DFT results

Crystal  Symmetry  Case  Method  Remark  Isotropic ¹¹⁹Sn hyperfine coupling constant A_iso [MHz]  Axial hyperfine parameter b(¹¹⁹Sn) in A∥ = a + 2b [MHz]
rutile tin dioxide  P4_2/mnm  Sn vacancy (V_Sn), charge -1, spin 1/2, about C1 symmetry, nucleus: Sn with 6 O at 1.92 to 2.25 Å, 3.0 Å from the atom with the most spin  PBEsol on HSE06 geometries  the state is in doubt; the isotropic part lacks core polarization  74.7  1.94